First-principles data

formula  case  functional  remark  result
reaction Ir(EtCp)(cod)* → Ir(cyclo[CCH2CH2CHCHCH2CH2CH])(EtCp)* + H* on Ir(111) precovered with 3.7 CO per nm²  1.61 nm² cell, cod: 1,5-cyclooctadiene  rev-vdW-DF2  this method missed its lab check on clean surfaces' barriers  intrinsic activation energy of the surface step, from the adsorbed reactant 0.52 eV
reaction Ru(hfac)2(CO)2* → Ru(hfac)(CO)2* + hfac* on Ru(0001) precovered with 5.0 H per nm²  1.59 nm² cell, hfac: hexafluoroacetylacetonate  RPBE//rev-vdW-DF2  the search may have missed a lower arrangement of the layer; DFT didn't follow the whole path; the reactant is unbound in this method, so this means little; the top lies below the separated reactants or products  intrinsic activation energy of the surface step, from the adsorbed reactant -0.17 eV
the reaction Al(dmap)(CH3)* → Al(dmap)* + CH3* on Al/Cu-terminated θ-CuAl2(101)  dmap: 1-dimethylamino-2-propoxide  r²SCAN+rVV10//rev-vdW-DF2  the same calculation in rev-vdW-DF2 missed its lab check  intrinsic activation energy of the surface step, from the adsorbed reactant 1.08 eV
loss of one I atom from adsorbed Al(CH2CHCH2)I2 to the surface, forming Al(CH2CHCH2)I* and I*, on Al-terminated NiAl(100)  -  rev-vdW-DF2  this method missed its lab check  intrinsic activation energy of the surface step, from the adsorbed reactant 0.09 eV; E_TS − E(gas-phase reactant) -3.67 eV
reaction Rh(hfac)(CO)2* → Rh(CO)2* + hfac* on Rh(211) precovered with 5.6 O per nm²  1.78 nm² cell, hfac: hexafluoroacetylacetonate  optB88-vdW//rev-vdW-DF2  the same calculation in rev-vdW-DF2 missed its lab check on clean surfaces' barriers; DFT didn't follow the whole path  intrinsic activation energy of the surface step, from the adsorbed reactant 0.84 eV; E_TS − E(gas-phase reactant) -1.35 eV
surface reaction CH2NH2_ads → CH2NH_ads + H_ads on RuAl(110), Al/Ru termination  -  r²SCAN+rVV10//rev-vdW-DF2  the same calculation in rev-vdW-DF2 missed its lab check; the slab's lower magnetic state isn't used  intrinsic activation energy of the surface step, from the adsorbed reactant 1.00 eV
SiI3N(CH3)2* dissociation to N(CH3)2* + SiI3* on Mo5Si3(110)-Si  -  optB88-vdW//rev-vdW-DF2  the same calculation in rev-vdW-DF2 missed its lab check; the path may rise further; only an estimate, as no saddle converged  intrinsic activation energy of the surface step, from the adsorbed reactant 0.03 eV; E_TS − E(gas-phase reactant) -1.09 eV
dissociation of adsorbed CH2C(CH2)NH2 into adsorbed CH2C(CH2)NH and H on Ni/Si-terminated NiSi(010) (b < a < c setting)  -  r²SCAN+rVV10//rev-vdW-DF2  the same calculation in rev-vdW-DF2 missed its lab check  intrinsic activation energy of the surface step, from the adsorbed reactant 0.87 eV
reaction MoO(PhEt)* → Mo(PhEt)* + O* on Mo(321) precovered with 13.2 O per nm²  1.67 nm² cell, PhEt: ethylbenzene  optB88-vdW//rev-vdW-DF2  the same calculation in rev-vdW-DF2 missed its lab check on clean surfaces' barriers; the layer has a lower arrangement that the search missed; the barrier may be too high, as the path starts above the reactants' lowest state  intrinsic activation energy of the surface step, from the adsorbed reactant 1.85 eV
reaction Al(N(CH3)2)2Br* → Al(N(CH3)2)Br* + N(CH3)2* on Al-terminated D023-ZrAl3(110)  -  optB88-vdW//rev-vdW-DF2  the same calculation in rev-vdW-DF2 missed its lab check  intrinsic activation energy of the surface step, from the adsorbed reactant 0.69 eV; E_TS − E(gas-phase reactant) -2.37 eV
SiH3N(CH3)2* → N(CH3)2* + SiH3* on CO-precovered (3.4 nm⁻²) Co/Si-terminated CoSi(100)  1.17 nm² cell  r²SCAN+rVV10//rev-vdW-DF2  the same calculation in rev-vdW-DF2 missed its lab check on clean surfaces' barriers; an adsorbed state may be short-lived; it may split as it lands; the energy of spin polarization is rev-vdW-DF2's; only an estimate, as no saddle converged; the slab's lower magnetic state isn't used  intrinsic activation energy of the surface step, from the adsorbed reactant 1.31 eV
Hf(NH3)Br2(a) → HfBr2(a) + NH3(a), HfN(100), Hf/N termination  -  rev-vdW-DF2  this method missed its lab check  intrinsic activation energy of the surface step, from the adsorbed reactant 0.74 eV
surface reaction cyclo[CH(SiI2)CHCHCHCH]* → cyclo[CH(SiI)CHCHCHCH]* + I* over the Si-terminated (210) facet of HfSi (axes b < c < a)  -  RPBE//rev-vdW-DF2  -  intrinsic activation energy of the surface step, from the adsorbed reactant 0.02 eV
dissociation of adsorbed SiBr2Cl2 into adsorbed SiBr2Cl and adsorbed Cl on the Si-terminated (021) surface of ZrSi2 (c < a < b setting)  -  optB88-vdW//rev-vdW-DF2  the same calculation in rev-vdW-DF2 missed its lab check; DFT didn't follow the whole path  intrinsic activation energy of the surface step, from the adsorbed reactant 0.22 eV; E_TS − E(gas-phase reactant) -0.34 eV
dissociation of adsorbed TiF4 into adsorbed TiF3 and F on Si/Ti-terminated C54 TiSi2(131) (a < b < c setting)  -  optB88-vdW//rev-vdW-DF2  the same calculation in rev-vdW-DF2 missed its lab check; the barrier may be too low, as DFT didn't follow the whole path  intrinsic activation energy of the surface step, from the adsorbed reactant 0.31 eV; E_TS − E(gas-phase reactant) -2.37 eV
reaction Sc(Me-amd)3* → Sc(CH3NC(CH3)NCH2)(Me-amd)2* + H* on Al/Sc-terminated Al3Sc(111) precovered with 6.9 H per nm²  2.03 nm² cell, Me-amd: N,N'-dimethylacetamidinate  optB88-vdW//rev-vdW-DF2  the same calculation in rev-vdW-DF2 missed its lab check on clean surfaces' barriers; the layer rearranges into a higher form than its reference, and a lower one may exist; the search may have missed a lower arrangement of the layer  intrinsic activation energy of the surface step, from the adsorbed reactant 1.19 eV; E_TS − E(gas-phase reactant) -1.01 eV
reaction Ni(CH2CHCH2)(Cp)* → Ni(cyclo[CCHCHCHCH])(CH2CHCH2)* + H* on Ni-terminated δ-Ni2Si(100) (axes b < a < c) precovered with 4.8 I per nm²  1.05 nm² cell  r²SCAN+rVV10//rev-vdW-DF2  the same calculation in rev-vdW-DF2 missed its lab check on clean surfaces' barriers; the layer rearranges into a higher form than its reference, and a lower one may exist  intrinsic activation energy of the surface step, from the adsorbed reactant 1.39 eV; E_TS − E(gas-phase reactant) 0.40 eV
the reaction SiHCl3* → SiHCl2* + Cl* on Si-terminated tetragonal MoSi2(112) precovered with 3.6 (Cp) per nm²  1.65 nm² cell  rev-vdW-DF2  this method missed its lab check on clean surfaces' barriers; the barrier may be too high, as the path starts above the reactants' lowest state; the layer rearranges into a higher form than its reference, and a lower one may exist; the search may have missed a lower arrangement of the layer; DFT didn't follow the whole path  intrinsic activation energy of the surface step, from the adsorbed reactant 1.81 eV; E_TS − E(gas-phase reactant) 1.47 eV
reaction SiH3CH3* → SiH2CH3* + H* on Si-terminated MnP-type RhSi(011) (axes b < a < c) precovered with 4.4 PF3 per nm²  1.58 nm² cell  r²SCAN+rVV10//rev-vdW-DF2  the same calculation in rev-vdW-DF2 missed its lab check on clean surfaces' barriers; the top lies below the separated reactants or products  intrinsic activation energy of the surface step, from the adsorbed reactant -0.05 eV; reverse reaction barrier with respect to separately adsorbed products 0.75 eV
reaction Co(tmeda)Cl2* → Co(CH3N(CH3)CH2CHN(CH3)CH3)Cl2* + H* on Co(0001)  tmeda: tetramethylethylenediamine  r²SCAN+rVV10//rev-vdW-DF2  the same calculation in rev-vdW-DF2 missed its lab check; a bond is so stretched that an adsorbate may be little more than its pieces; its magnetic state may differ from rev-vdW-DF2's; the barrier may be far too high, as the path may not begin at the reactant's lowest pose; it probably has a faster way to split; further bonds break past the saddle  intrinsic activation energy of the surface step, from the adsorbed reactant 3.34 eV
the reaction RhCl(CO)2* → Rh(CO)2* + Cl* on Al/Rh-terminated RhAl(110) precovered with 11.9 H per nm²  1.01 nm² cell  optB88-vdW//rev-vdW-DF2  the same calculation in rev-vdW-DF2 missed its lab check on clean surfaces' barriers; the barrier may be too high, as the path starts above the reactants' lowest state; the saddle has no imaginary mode on a rigid slab  intrinsic activation energy of the surface step, from the adsorbed reactant 0.65 eV; E_TS − E(gas-phase reactant) -2.35 eV
the reaction (Cp)* → CHCHCHCHCH* on Al-terminated Ni2Al3(10-11)  -  rev-vdW-DF2  this method missed its lab check  intrinsic activation energy of the surface step, from the adsorbed reactant 1.62 eV
H loss from cyclo[CH(SiH3)CHCHCHCH]* to the surface, giving cyclo[CH(SiH2)CHCHCHCH]* + H*, on Si/Ti-terminated Ti5Si3(0001)  -  r²SCAN+rVV10//rev-vdW-DF2  the same calculation in rev-vdW-DF2 missed its lab check; run without spin, with rev-vdW-DF2's change with spin added; the program warned about an electronic state; it probably has a faster way to split  intrinsic activation energy of the surface step, from the adsorbed reactant 0.40 eV; E_TS − E(gas-phase reactant) -2.44 eV
Si3H8* → SiH3SiHSiH3* + H* over Si-terminated CoSi2(111) in the presence of 3.4 acetylacetonate (acac) per nm²  1.49 nm² cell, acac: acetylacetonate  optB88-vdW//rev-vdW-DF2  the same calculation in rev-vdW-DF2 missed its lab check on clean surfaces' barriers; the layer has a lower arrangement that the search missed; the barrier may be too high, as the path starts above the reactants' lowest state; the surface itself rearranges; the layer rearranges into a higher form than its reference, and a lower one may exist; the barrier may be too low, as DFT didn't follow the whole path  intrinsic activation energy of the surface step, from the adsorbed reactant 1.41 eV; E_TS − E(gas-phase reactant) 0.90 eV